First-principles data

diamond cubic Si (space group Fd-3m), Pt on Si's site next to interstitial F, charge 0, spin 1/2, about Cs symmetry, nucleus: Pt with 4 Si at 2.25 to 2.35 Å, part of the defect and with the most spin | r2SCAN on HSE06 geometries (remark: sensitive to the k-mesh) | net unpaired spin inside the atomic Voronoi polyhedron 0.188 electrons